{"compound": "Ti3Pd", "space_group": "Pm-3n", "method": "DFT (r2SCAN)", "quadrupole coupling size (Pd) [MHz]": 8.53, "highest NQR line (Pd) [MHz]": 2.55}
{"compound": "Ti2Pt9Sb", "space_group": "P4/mmm, tetragonal", "method": "DFT (r2SCAN)", "quadrupole coupling size (Sb) [MHz]": 50.9, "highest NQR line (Sb) [MHz]": 15.3}
{"compound": "CdAl2Se2S2", "space_group": "C2, monoclinic", "method": "DFT (r2SCAN)", "quadrupole coupling size (S) [MHz]": 12.5, "highest NQR line (S) [MHz]": 6.35}
{"compound": "La2Pd2GeP", "space_group": "P-6m2, hexagonal", "method": "DFT (r2SCAN)", "quadrupole coupling size (Ge) [MHz]": 14.7, "highest NQR line (Ge) [MHz]": 2.44, "field gradient Vzz (P) [×10²¹ V/m²]": -4.48, "field gradient's asymmetry (P)": 0.00}
{"compound": "Ca2CoH5", "space_group": "I4mm, tetragonal", "method": "DFT (r2SCAN)", "quadrupole coupling size (Co) [MHz]": 94.2, "highest NQR line (Co) [MHz]": 20.2}
{"compound": "RbK2Ag3Bi2", "space_group": "R-3m", "method": "r2SCAN+rVV10", "quadrupole coupling size (Bi) [MHz]": 239, "highest NQR line (Bi) [MHz]": 39.8}
{"compound": "CeHBrCl", "space_group": "P63mc, hexagonal", "method": "r2SCAN+rVV10", "quadrupole coupling size (Br) [MHz]": 16.5, "highest NQR line (Br) [MHz]": 8.27, "field gradient Vzz (Cl) [×10²¹ V/m²]": -0.24, "field gradient's asymmetry (Cl)": 0.18, "quadrupole coupling size (Cl) [MHz]": 0.475, "highest NQR line (Cl) [MHz]": 0.239}
{"compound": "ZrGeSb", "space_group": "P4/nmm, tetragonal", "method": "DFT (r2SCAN)", "quadrupole coupling size (Ge) [MHz]": 81.9, "highest NQR line (Ge) [MHz]": 13.6, "field gradient Vzz (Sb) [×10²¹ V/m²]": 6.86, "field gradient's asymmetry (Sb)": 0.00, "quadrupole coupling size (Sb) [MHz]": 90.0, "highest NQR line (Sb) [MHz]": 27.0}
{"compound": "Ca2NiPt3Ga4", "space_group": "P-4m2, tetragonal", "method": "DFT (r2SCAN)", "quadrupole coupling size (Ni) [MHz]": 4.79, "highest NQR line (Ni) [MHz]": 2.40}
{"compound": "NpMoO4(OH)2", "space_group": "P-1, triclinic", "method": "r2SCAN+U", "quadrupole coupling size (H) [MHz]": 0.272, "highest NQR line (H) [MHz]": 0.209}
{"compound": "CaVOSe2", "space_group": "C2/m, monoclinic", "method": "DFT (r2SCAN)", "quadrupole coupling size (O) [MHz]": 0.905, "highest NQR line (O) [MHz]": 0.272}
{"compound": "LaAu3In", "space_group": "Cmcm", "method": "DFT (r2SCAN)", "quadrupole coupling size (In) [MHz]": 174, "highest NQR line (In) [MHz]": 29.0}
{"compound": "ScNiZn4", "space_group": "Pmma, orthorhombic", "method": "DFT (r2SCAN)", "quadrupole coupling size (Ni) [MHz]": 14.8, "highest NQR line (Ni) [MHz]": 7.39}
{"compound": "BaCo(PO4)2", "space_group": "C2/m", "method": "r2SCAN+U", "quadrupole coupling size (Co) [MHz]": 118, "highest NQR line (Co) [MHz]": 25.1, "field gradient Vzz (P) [×10²¹ V/m²]": -2.09, "field gradient's asymmetry (P)": 0.34}
{"compound": "C32H20Co2N2O8", "space_group": "C2/m, monoclinic", "method": "r2SCAN+rVV10", "quadrupole coupling size (Co) [MHz]": 86.3, "highest NQR line (Co) [MHz]": 18.5}
{"compound": "Pd2CuZn9", "space_group": "P-1, triclinic", "method": "DFT (r2SCAN)", "quadrupole coupling size (Cu) [MHz]": 20.0, "highest NQR line (Cu) [MHz]": 10.1}